Calculated properties

Crystal & Symmetry & Case & Method & Result \\
\hline
Zn2MnLa & P4/mmm & ε = -3% along [100], all other strain components zero & CHGNet 0.3.0 (machine-learned potential) & strain energy 3.882 meV per atom; uniaxial stress (tension positive) -2.067 GPa \\
ThO2 & Fm-3m & -1% biaxial strain in the (001) plane & SevenNet-l3i5 (machine-learned potential) & strain energy 3.700 meV per atom; ⟨σ∥⟩ (tension positive) -4.051 GPa \\
CuCo & R-3m & +0.75% uniaxial deformation along [11-20] & MACE-MPA-0 (machine-learned potential) & strain energy 0.440 meV per atom; uniaxial stress (tension positive) 1.615 GPa \\
Mo2CdCaO8 & I-4 & (100)-plane biaxial strain: +1% & SevenNet-l3i5 (machine-learned potential) & strain energy 0.965 meV per atom; ⟨σ∥⟩ (tension positive) 1.149 GPa \\
GaInS3 & C2/m & (100)-plane biaxial strain: +2% & PET-OMat-S (machine-learned potential) & strain energy 3.742 meV per atom; ⟨σ∥⟩ (tension positive) 1.349 GPa \\
AlGaInP3 & Imm2 & (001)-plane biaxial strain: +1.5% & MACE-MPA-0 (machine-learned potential) & strain energy 3.400 meV per atom; ⟨σ∥⟩ (tension positive) 1.578 GPa \\
ordered Mg0.125Zn0.875O & P3m1 & (0001)-plane biaxial strain: -1% & PET-OMAD-S (machine-learned potential) & strain energy 1.619 meV per atom; ⟨σ∥⟩ (tension positive) -2.160 GPa \\
14H-SiC & - & -1.6% uniaxial deformation along [1-100] & EDIP (force field) & strain energy 3.240 meV per atom; uniaxial stress (tension positive) -6.267 GPa \\
SnHfO4 & Cmmm & (010) biaxial strain, ε∥ = +1.6%, ε⊥ = 0 & DFT (PBEsol) & strain energy 10.42 meV per atom; ⟨σ∥⟩ (tension positive) 8.559 GPa \\
TiAl2SrO6 & Imm2 & (010)-plane biaxial strain: -1% & DFT (PBE) & strain energy 2.164 meV per atom; ⟨σ∥⟩ (tension positive) -3.129 GPa \\
Ti3Sr2BaO9 & P-3m1 & (0001)-plane biaxial strain: +2.25% & SevenNet-l3i5 (machine-learned potential) & strain energy 12.95 meV per atom; ⟨σ∥⟩ (tension positive) 7.160 GPa \\
ordered Cd0.5Zn0.5Te & R3m & (0001)-plane biaxial strain: -3% & bond-order (force field) & strain energy 11.97 meV per atom; ⟨σ∥⟩ (tension positive) -2.243 GPa \\
rock salt HfN & Fm-3m & (001)-plane biaxial strain: -1% & PET-OMat-S (machine-learned potential) & strain energy 4.369 meV per atom; ⟨σ∥⟩ (tension positive) -6.181 GPa \\
TiTlCsF6 & P3m1 & -2% uniaxial deformation along [11-20] & PET-OMat-S (machine-learned potential) & strain energy 0.563 meV per atom; uniaxial stress (tension positive) -0.448 GPa \\
pyrite PtP2 & - & (001)-plane biaxial strain: +3% & DFT (r2SCAN) & strain energy 38.76 meV per atom; ⟨σ∥⟩ (tension positive) 12.49 GPa \\
ordered Y2Mg0.5Zn0.5S4 & F-43m & ε = +1.5% along [111], all other strain components zero & DFT (PBEsol) & strain energy 1.698 meV per atom; uniaxial stress (tension positive) 1.624 GPa \\